Calculated properties

compound & space group & method & result \\
\hline
Na$_2$CuMnF$_6$ & P2$_1$/c & DFT (r2SCAN) & density 3.84 g/cm³; energy above competing phases 18 meV/atom; cohesive energy 4.09 eV/atom \\
Hg$_3$Au$_2$S$_4$ & I222 & r²SCAN+rVV10 & net moment 0.00 μB per atom \\
BiMnTe$_2$I & R3m & r²SCAN+rVV10 & density 6.55 g/cm³; energy above competing phases 18 meV/atom; cohesive energy 2.96 eV/atom \\
MgZrGe & P4/nmm & DFT (r2SCAN) & net moment 0.00 μB per atom \\